At the GGA-PBEsol level, HfZr (R-3m) shows a longitudinal speed of sound in a polycrystal of 3.866 km/s, a transverse speed of sound in a polycrystal of 1.921 km/s and an elastic Debye temperature of 229.7 K.
At the PBE+D3(BJ) level, LiCaMg2 (P4/mmm) (biaxially strained by +3.6% in the (001) plane, cell otherwise fixed) (remark: doubtful) shows an energy relative to the unstrained cell of 11.43 meV/atom.